compound  space group  case  functional  remark  average DOS within approximately ±0.2 eV of the Fermi level [states/eV per atom]
Janus PtSSe  -  2D form, thickness of 4 layers  PBE+D3(BJ)  doubtful  0.165
(110) CsCl-type rhodium aluminide surface  -  film thickness 4.2 Å  LDA  -  0.600
BaSi  Cmcm  (001) surface, 8.3 Å film  SCAN  -  0.914
PtGe4  P4/nbm  -  PBEsol  -  0.395
(110) Zr2PtZn surface  P4mm  film thickness 9.5 Å  PBEsol  -  0.693
(010) ordered TiSi0.5Ge0.5 surface  C2/m  film thickness 7.3 Å  PBEsol  -  0.742
(110) NaCl-type hafnium(IV) carbide surface  -  film thickness 11.5 Å  PW91  -  0.356
(11-20) Cu5Zn2 surface  R-3m  film thickness 6.6 Å  r2SCAN  -  0.371
TaNb3V2C6  C2/m  (100) surface, 9.2 Å film  LDA  -  0.461
NbSSe  P63mc  2D form, thickness of 2 layers  PBE+D3(BJ)  -  0.901
FeSe  P4/nmm  sheet, 3 layers  LDA  doubtful  0.728
Pd4ZnAl  Pmn21  (100) surface, 4.1 Å film  PBE  doubtful  0.387